Computed values

| Formula | Space group | Method | Result |
|---|---|---|---|
| Ba$_{3}$Sc$_{2}$O$_{6}$ | I4/mmm, no. 139 | r²SCAN | volume per atom 16.8 Å3/atom |
| LiAlC | F$\bar{4}$3m, no. 216 | G0W0@r2SCAN | calculated direct–fundamental quasiparticle gap difference (G₀W₀, electron–hole interaction neglected) 2.72 eV |
| TiGa$_{2}$Si | I4/mmm, no. 139 | r²SCAN | volume per atom 14.8 Å3/atom |
| Ac$_{2}$PBr | R$\bar{3}$m, no. 166 | isotropic Eliashberg theory in PBEsol | superconducting T$_{c}$ within the isotropic approximation to Eliashberg theory 0.0 K |
| ZnHfF$_{6}$ | R$\bar{3}$, no. 148 | r²SCAN | volume per atom 14.5 Å3/atom |
| SrCu$_{2}$Ga | R$\bar{3}$m, no. 166 | linear response in PBEsol | EPC constant λ 0.42 |
| Ca3PbN | Pnma | r2SCAN+rVV10 | current spin polarization P (majority minus minority) 0.0 %; √⟨v_F²⟩ 9.00 10⁵ m/s; ω$_{p}$,min over all directions 0.28 eV; ρλ product 60.1 10⁻¹⁶ Ω m²; (ρλ)_min (best transport axis) 20.8 10⁻¹⁶ Ω m²; maximum plasma frequency 5.23 eV |
| BaSrSiSe$_{4}$ | P2$_{1}$, no. 4 | HSE | calculated E$_{g}$^dir 3.36 eV |